* SrAu2In4 (Cmmm), 197Au Mössbauer spectrum: r²SCAN quadrupole splitting ΔEQ of Au -2.14 mm/s, Vzz at the Au nucleus -20.2 ×10²¹ V/m², EFG asymmetry parameter η at the Au site 0.04
* rhombohedral Li3Cr3SiO8 (R-3m, #166): r2SCAN with spin–orbit coupling μ_orb of Cr (spins ∥ [−0.07 −0.13 1]) -0.023 Bohr magnetons, μ_orb of Cr (spins ∥ [0.50 1 0.02]) -0.020 Bohr magnetons
* hexagonal SrZnSi (P63/mmc, #194), electrons in the conduction band: HSE06 with spin–orbit coupling thermoelectric power (TEP) at 900 K with doping of 1e+18 per cubic centimetre 1 μV/K, thermoelectric power (TEP) at 900 K with doping of 1e+19 per cubic centimetre 0 μV/K
* Fe2As (P4/nmm): r²SCAN spectral extent of optical hyperbolicity 0.00 eV
* cubic YbB6 (Pm-3m, #221), electrons in the conduction band: HSE06 with spin–orbit coupling thermoelectric power (TEP) at 900 K with doping of 1e+18 per cubic centimetre -74 μV/K, thermoelectric power (TEP) at 900 K with doping of 1e+19 per cubic centimetre -74 μV/K, thermoelectric power (TEP) at 900 K with doping of 1e+20 per cubic centimetre -75 μV/K, thermoelectric power (TEP) at 900 K with doping of 1e+21 per cubic centimetre -50 μV/K
* monoclinic AlNbO4, Nb_i defect: r2SCAN with HSE06 band edges no. of unpaired e⁻ (charge 0) 1
* tetragonal SrEu2SbBr3 (P4/mmm, #123): r2SCAN+U paramagnetic Curie–Weiss temperature -23 K
* tetragonal LaIr4In2Ge4 (I-42m, #121): r²SCAN abs(CQ) for Ir 249 MHz, highest zero-field quadrupole resonance frequency of the Ir nuclei 125 MHz
* triclinic Fe(SO4)2 (P-1, #2): r2SCAN+rVV10 magnetization M 0.00 Bohr magnetons per atom
* Ag2CdSnSe2S2 (C2): r2SCAN+rVV10 and r2SCAN effective mass of the hole polaron 0.87 m0
* tetragonal NiPdPtCu (I-4m2, #119): r2SCAN with spin–orbit coupling palladium orbital moment m_orb for S ∥ c -0.009 Bohr magnetons, Ni orbital moment for magnetization along the a axis 0.041 Bohr magnetons, Pd orbital moment for magnetization along the a axis 0.006 Bohr magnetons
* Ag25Bi3O18 (P-3), Cl on O's site, site 6g at 0.16 0.46 0.06, in equilibrium with the phases into which the crystal would decompose: r2SCAN with HSE06 band edges (remark: further charges may be stable) formation energy for EF in the middle of the band gap 0.35 eV
* hexagonal Sr3Ru(CN)3 (P63/m, #176): r²SCAN Ru 4d PDOS per atom integrated over occupied states 7.4, DOS-weighted average of E − E_VBM over occupied Ru 4d states -2.25 eV, C 2p PDOS per atom integrated over occupied states 2.8, DOS-weighted average of E − E_VBM over occupied C 2p states -5.48 eV, N 2p PDOS per atom integrated over occupied states 4.0, DOS-weighted average of E − E_VBM over occupied N 2p states -4.99 eV
* NiRu2Ir2 (C2/c): r²SCAN Vzz at the Ir nucleus -2.19 ×10²¹ V/m², EFG asymmetry parameter η at the Ir site 0.70, abs(CQ) for Ir 43.2 MHz, highest zero-field quadrupole resonance frequency of the Ir nuclei 23.3 MHz
* CaPt2ZnSi2 (P-3m1): r²SCAN Vzz at the Pt nucleus 14.6 ×10²¹ V/m², EFG asymmetry parameter η at the Pt site 0.00
* monoclinic Ba8Ni2Ag (C2/m, #12): r²SCAN Vzz at the Ni nucleus -3.63 ×10²¹ V/m², EFG asymmetry parameter η at the Ni site 0.21, abs(CQ) for Ni 14.2 MHz, highest zero-field quadrupole resonance frequency of the Ni nuclei 7.17 MHz, Vzz at the Ag nucleus 3.88 ×10²¹ V/m², EFG asymmetry parameter η at the Ag site 0.92
* hexagonal Nb2Mn3Fe (P63/mmc, #194): r²SCAN energy above the ground-state hull 34 meV per atom
* Pd6AgAu2 (C2/m): r²SCAN EFG asymmetry parameter η at the Ag site 0.31, Vzz at the Au nucleus -2.08 ×10²¹ V/m², EFG asymmetry parameter η at the Au site 0.52, abs(CQ) for Au 27.5 MHz, highest zero-field quadrupole resonance frequency of the Au nuclei 14.4 MHz
* cubic Cu3VS4 (100)/orthorhombic Rb2PtS2 (001) interface: r2SCAN+rVV10 work of interfacial separation 0.90 J/m², dipole potential step across the interface 3.37 eV
* tetragonal Sc2VGaN (P4/mmm, #123): r2SCAN with spin–orbit coupling anisotropy constant K -0.027 MJ/m³, magnetic anisotropy ΔE -0.013 meV per magnetic atom
* orthorhombic SrZrF6 (Cmme, #67), Nb_Zr defect: r2SCAN with HSE06 band edges classical activation barrier to radiationless hole capture at a centre of charge 0 3.29 eV
* parascandolaite (KMgF3), vanadium incorporated on the Mg sublattice: r2SCAN with HSE06 band edges zero-phonon transition energy for hole capture by the q = 0 defect 5.41 eV, relaxation energy for hole capture in charge state 0 1.79 eV, ⟨ħω⟩ (h⁺ capture, initial q = 0) 61 meV, peak emission energy Eem for hole capture at charge 0 (if radiative) 3.62 eV, full width at half maximum of the emission band at 300 K for hole capture at charge 0 0.85 eV
* orthorhombic Ca2Al2Sn2O9 (Pbcn, #60), Cr_Sn defect, at the chemical potential limit most favorable to the defect: r2SCAN with HSE06 band edges formation energy (charge +1, Fermi level at VBM) -1.04 eV, formation energy (charge 0, Fermi level at VBM) 0.77 eV
* orthorhombic MgMn2Se3 (Immm, #71): r2SCAN with spin–orbit coupling Mn orbital moment for magnetization along the a axis 0.013 Bohr magnetons, μ_orb of Mn (spins ∥ [0 1 −0.41]) 0.013 Bohr magnetons
* tetragonal Nb5Ru4Si4 (I4/m, #87), neutral Vac_Nb defect, 2a site (0, 0, 0), Nb-rich conditions: r²SCAN (remark: ends as Ru on Nb's site, 4.6 Å from a vacancy of Ru) change in total magnetization 0.0 Bohr magnetons
* orthorhombic Y2Co2SiC (Immm, #71): r²SCAN (remark: The state that began with all its spins parallel has moments of quite other sizes, and lies 34 meV per spin above this order in r2SCAN, which is far less than in the model. So its spins don't follow the model, and none of these values can be relied on) paramagnetic Curie–Weiss temperature -26 K, speed of the fastest magnons 170 km/s
* tetragonal MgTi2CrIr2Al2 (P-4m2, #115): r2SCAN with spin–orbit coupling anisotropy constant K 0.58 MJ/m³, magnetic anisotropy ΔE 0.42 meV per magnetic atom
* tetragonal YAgHg2F8 (I422, #97): r²SCAN Vzz at the Hg nucleus 18.2 ×10²¹ V/m², EFG asymmetry parameter η at the Hg site 0.54
* rhombohedral LaFe2Si (R3m, #160): r2SCAN with spin–orbit coupling lanthanum orbital moment m_orb for S ∥ c -0.020 Bohr magnetons, silicon orbital moment m_orb for S ∥ c -0.005 Bohr magnetons, La orbital moment for magnetization along the a axis -0.019 Bohr magnetons, Si orbital moment for magnetization along the a axis -0.001 Bohr magnetons
* monoclinic Ba2LaTaO6 (P21/c, #14), Y_Ba defect, at the chemical potential limit most favorable to the defect: r2SCAN with HSE06 band edges (remark: further charges may be stable) formation energy for EF in the middle of the band gap 0.71 eV
* rhombohedral LaAlO3, nearest-neighbor Ca_La–Vac_O pair: PBE0 (remark: a level of Ca_La–v_O may be missing) ε(+1/+2) − Ev 0.40 eV, ε(0/+1) − Ev 4.19 eV, ε(-1/0) − Ev 4.53 eV
* orthorhombic CaTi4N6 (Cmcm, #63): r²SCAN electron polaron effective mass 1.4 m0